| crystal | space group | system | method | remark | result |
|---|---|---|---|---|---|
| NaLiCa2I6 | R3 | - | HSEsol | - | calculated smallest direct gap 4.885 eV |
| Ta9Cu | Cmmm | at 4.5 GPa | HSE06 hybrid DFT | - | calculated band gap 0.00 eV |
| PdTe | Fm3̄m, No. 225 | - | DFT (PBEsol) | - | density of states within about 0.2 eV of the Fermi level 0.607 states/eV per atom; mean Fermi velocity 9.554 10⁵ m/s; shear modulus (Hill average) 22.05 GPa; Young's modulus (Hill average) 62.12 GPa; energy relative to the P63/mmc structure 94.18 meV/atom; Poisson's ratio (Hill average) 0.409 |
| TaRh₂ | Immm, No. 71 | in the unit cell of TaPd₂ | HSE06 hybrid DFT | - | density of states within about 0.2 eV of the Fermi level 0.608 states/eV per atom; mean Fermi velocity 4.549 10⁵ m/s |
| SiMnSe₄ | C2/m, No. 12 | (100) plane strained biaxially by -1% | rVV10 | - | density of states within about 0.2 eV of the Fermi level 0.251 states/eV per atom; spin polarisation near the Fermi level -4.25 %; largest spin moment on one atom 2.832 μB; energy relative to the unstrained cell 1.540 meV/atom; mean in-plane stress, positive in tension -1.087 GPa |
| C₁₆H₆F₄N₂O₂ | P2₁/c, No. 14 | - | HISS | doubtful | mean electron effective mass 3.96 m_e |
| BiPOS₂ | P4/nmm, No. 129 | - | r2SCAN+D3(BJ) | - | density 5.899 g/cm³; mean distance to the nearest neighbour 2.271 Å; lattice constant a 3.726 Å; lattice constant c 12.98 Å; mean distance from the P site to its first shell of neighbours 2.064 Å |
| C26H10N4O4 | P-1 | - | vdW-DF2 | - | calculated smallest direct gap 0.530 eV |